Computed values

crystal	system	method	remark	nearest Si neighbour distance from the Mo solute [angstrom]	nearest Ti neighbour distance from the Mo solute [angstrom]	Voronoi volume of the Mo solute [Å3]
substitutional Mo on the Si site at the coherent C54 TiSi2(001)/O-terminated α-quartz SiO2(0001) interface	most stable site, solute coverage 1 atom/0.59 nm², coincidence of 1:1 surface cells, twist angle 0.1°, in-plane strain in SiO2 of -2.9% and -3.4%, axes ordered a < b < c	DFT (r2SCAN)	an idealized interface, with no sites tried inside the SiO2; may not be fully relaxed	2.40	2.66	14.4